First-principles data

amorphous HfO₂/amorphous InGa₃Zn₂O₈ heterostructure, In atom (bonded to 4 O at 2.02 to 2.15 Å; 2.9 Å from the defect's centre; 2.5 Å into the amorphous InGa3Zn2O8 from the interface) at an O vacancy with added N (charge +4; spin moment 1 μB; at the interface) in a stack / HSE06 ΔSCF (remark: atoms' shifts narrowly missed their lab check; one small model of the interface; the mean of any spin-split line; includes a wider rearrangement of the stack; atoms move off their sites) / core-level In 3d binding-energy shift (relative to the same atom without the defect): 0.72 eV
non-crystalline In-Zn oxide of metal composition In:Zn = 5:1, In atom (neighbours O at 2.10, 2.11, 2.16, 2.25 and 2.31 Å; H at 2.02 Å; nearest metal In at 3.23 Å; 2.02 Å from the defect) at an O vacancy holding one H (charge +1; as H on metal; the missing O was bonded to 4 In; nearest metals In at 2.1 Å, In at 2.2 Å, In at 2.2 Å, In at 2.4 Å and In at 3.8 Å) / r2SCAN ΔSCF (remark: not checked against measurements; a learned potential made the glass; includes a lasting rearrangement of the glass; without the cell's charged background, about 0.2 eV higher per unit of positive charge) / core-level In 3d binding-energy shift (relative to its element's mean in the defect-free film): -0.01 eV
amorphous multicomponent oxide with In, Ga and Zn cations in a mole ratio of 2:3:1, metal atom (of those within 4 Å) whose 1s level changes most at an O vacancy (charge +2) / LAK ΔSCF on r2SCAN geometries (remark: not checked against measurements; a learned potential made the glass; without the cell's charged background, about 0.2 eV higher per unit of positive charge; some sites include a lasting rearrangement of the glass) / core-level In 3d binding-energy shift (relative to its element's mean in the defect-free film, mean over the 4 sites where it's bonded to 4 O): 0.57 eV / core-level In 3d binding-energy shift (relative to its element's mean in the defect-free film, mean over the 9 sites where it's bonded to 5 O): 0.47 eV / core-level Zn 2p binding-energy shift (relative to its element's mean in the defect-free film, mean over 4 sites where that is Zn): 0.41 eV / core-level Zn 2p binding-energy shift (relative to its element's mean in the defect-free film, lowest of 4 sites where that is Zn): -0.01 eV / core-level Zn 2p binding-energy shift (relative to its element's mean in the defect-free film, highest of 4 sites where that is Zn): 0.94 eV
amorphous multicomponent oxide with In, Ga and Zn cations in a mole ratio of 5:1:3, metal atom (of those within 4 Å) whose 1s level changes most at interstitial H (charge +1) / HSE06 ΔSCF on r2SCAN geometries (remark: not checked against measurements; a learned potential made the glass; without the cell's charged background, about 0.2 eV higher per unit of positive charge; some sites aren't minima in HSE06; some sites include a lasting rearrangement of the glass) / core-level In 3d binding-energy shift (relative to its element's mean in the defect-free film, mean over 14 sites where that is In): 0.24 eV / core-level In 3d binding-energy shift (relative to its element's mean in the defect-free film, lowest of 14 sites where that is In): -0.24 eV / core-level In 3d binding-energy shift (relative to its element's mean in the defect-free film, highest of 14 sites where that is In): 0.82 eV / core-level In 3d binding-energy shift (relative to its element's mean in the defect-free film, mean over the 9 sites where it's bonded to 5 O): 0.29 eV / core-level In 3d binding-energy shift (relative to its element's mean in the defect-free film, mean over the 5 sites where it's bonded to 6 O): 0.15 eV / core-level Zn 2p binding-energy shift (relative to its element's mean in the defect-free film, mean over 8 sites where that is Zn): 0.14 eV
low-density non-crystalline InGaZnO₄ (mass density 5.53 g/cm³), In atom (with a share of the trapped electrons; neighbours O at 2.11, 2.13, 2.38 and 2.56 Å; nearest metal In at 2.81 Å; 1.45 Å from the defect) at an O vacancy with one H 2.2 Å away (charge -1; as H on metal; the missing O was bonded to 2 In and 1 Ga; the metals nearest to the vacant site are In at 1.4 Å, In at 1.9 Å, Ga at 2.9 Å, Zn at 3.0 Å and Ga at 3.1 Å) / LAK ΔSCF on r2SCAN geometries (remark: not checked against measurements; a learned potential made the glass; it may ionize in a larger cell; metals trap two of the electrons, and in HSE06 such forms are almost never as stable as charge +1; without the cell's charged background, about 0.2 eV higher per unit of positive charge) / core-level In 3d binding-energy shift (relative to its element's mean in the defect-free film): -0.60 eV
non-crystalline In-Ga oxide of metal composition In:Ga = 1:5, In atom (neighbours O at 2.11, 2.11, 2.13, 2.19, 2.21 and 2.46 Å; nearest metal Ga at 2.94 Å), defect-free, quenched sample 6 / HSE06 ΔSCF on r2SCAN geometries (remark: not checked against measurements; a learned potential made the glass) / core-level In 3d binding-energy shift (relative to its element's mean in the defect-free film): -0.04 eV
amorphous multicomponent oxide with In, Ga and Zn cations in a mole ratio of 2:1:3, In atom (with a share of the trapped electrons; neighbours O at 2.08, 2.12 and 2.31 Å; nearest metal Zn at 2.61 Å; 1.79 Å from the defect) at an O vacancy holding one H (charge -1; as H on metal; the missing O was bonded to 2 In and 2 Zn; nearest metals Zn at 1.7 Å, In at 1.8 Å, Zn at 2.0 Å, In at 2.4 Å and In at 3.5 Å) / HSE06 ΔSCF on r2SCAN geometries (remark: not checked against measurements; a learned potential made the glass; it may ionize in a larger cell; metals trap two of the electrons, and in HSE06 such forms are almost never as stable as charge +1; without the cell's charged background, about 0.2 eV higher per unit of positive charge) / core-level In 3d binding-energy shift (relative to its element's mean in the defect-free film): -0.73 eV
amorphous multicomponent oxide with In, Ga and Zn cations in a mole ratio of 3:1:2, In atom (neighbours O at 2.08, 2.17, 2.18, 2.24 and 2.26 Å; H at 1.96 Å; nearest metal In at 3.16 Å; 1.96 Å from the defect) at an O vacancy holding two H (charge +2; as one H on metal and a hydroxyl; the missing O was bonded to 4 In; nearest metals In at 2.1 Å, In at 2.3 Å, In at 2.3 Å, In at 2.6 Å and Ga at 3.5 Å) / HSE06 ΔSCF on r2SCAN geometries (remark: not checked against measurements; a learned potential made the glass; without the cell's charged background, about 0.2 eV higher per unit of positive charge) / core-level In 3d binding-energy shift (relative to its element's mean in the defect-free film): -0.11 eV
amorphous In-Ga oxide (In:Ga = 1:1), In atom (neighbours O at 2.08, 2.13, 2.18, 2.26 and 2.30 Å; H at 1.84 Å; nearest metal Ga at 3.09 Å; 1.84 Å from the defect) at an O vacancy holding one H (charge -1; as H on metal; the missing O was bonded to 1 In and 2 Ga; nearest metals Ga at 1.6 Å, Ga at 1.6 Å, In at 2.3 Å, In at 3.4 Å and Ga at 3.6 Å) / r2SCAN ΔSCF (remark: not checked against measurements; a learned potential made the glass; metals trap two of the electrons, and in HSE06 such forms are almost never as stable as charge +1; without the cell's charged background, about 0.2 eV higher per unit of positive charge) / core-level In 3d binding-energy shift (relative to its element's mean in the defect-free film): -0.27 eV
amorphous In-Zn oxide (In:Zn = 2:1), nearest metal to an H on metal at an O vacancy holding one H (charge +1) / r2SCAN ΔSCF (remark: not checked against measurements; a learned potential made the glass; without the cell's charged background, about 0.2 eV higher per unit of positive charge; some sites aren't minima in HSE06; some sites include a lasting rearrangement of the glass) / core-level In 3d binding-energy shift (relative to its element's mean in the defect-free film, mean over 17 sites where that is In): 0.08 eV / core-level In 3d binding-energy shift (relative to its element's mean in the defect-free film, lowest of 17 sites where that is In): -0.38 eV / core-level In 3d binding-energy shift (relative to its element's mean in the defect-free film, highest of 17 sites where that is In): 0.52 eV / core-level In 3d binding-energy shift (relative to its element's mean in the defect-free film, mean over the 12 sites where it's bonded to 4 O and 1 H): 0.16 eV / core-level In 3d binding-energy shift (relative to its element's mean in the defect-free film, mean over the 5 sites where it's bonded to 5 O and 1 H): -0.12 eV
amorphous In₂O₃ (a-In₂O₃), nearest metal to an H on metal at an O vacancy holding one H (charge +1) / r2SCAN ΔSCF (remark: not checked against measurements; a learned potential made the glass; without the cell's charged background, about 0.2 eV higher per unit of positive charge; some sites include a lasting rearrangement of the glass) / core-level In 3d binding-energy shift (relative to its element's mean in the defect-free film, mean over 21 sites where that is In): 0.21 eV / core-level In 3d binding-energy shift (relative to its element's mean in the defect-free film, lowest of 21 sites where that is In): -0.16 eV / core-level In 3d binding-energy shift (relative to its element's mean in the defect-free film, highest of 21 sites where that is In): 0.65 eV / core-level In 3d binding-energy shift (relative to its element's mean in the defect-free film, mean over the 8 sites where it's bonded to 4 O and 1 H): 0.31 eV / core-level In 3d binding-energy shift (relative to its element's mean in the defect-free film, mean over the 13 sites where it's bonded to 5 O and 1 H): 0.15 eV
amorphous multicomponent oxide with In, Ga and Zn cations in a mole ratio of 3:1:1, In atom (neighbours O at 2.06, 2.08, 2.29 and 2.35 Å; H at 1.75 Å; nearest metal Zn at 3.14 Å; 1.75 Å from the defect) at an O vacancy holding one H (charge -1; as H on metal; the missing O was bonded to 4 In; nearest metals In at 2.1 Å, In at 2.1 Å, In at 2.5 Å, In at 2.6 Å and In at 2.8 Å) / r2SCAN ΔSCF (remark: not checked against measurements; a learned potential made the glass; it may ionize in a larger cell; metals trap two of the electrons, and in HSE06 such forms are almost never as stable as charge +1; without the cell's charged background, about 0.2 eV higher per unit of positive charge) / core-level In 3d binding-energy shift (relative to its element's mean in the defect-free film): 0.01 eV